With r²SCAN, we obtain for KAlBi in Pbcm a volume of 34 A^3/atom.
With r²SCAN, we obtain for Cs2AuBi in P21/m a volume of 46 A^3/atom.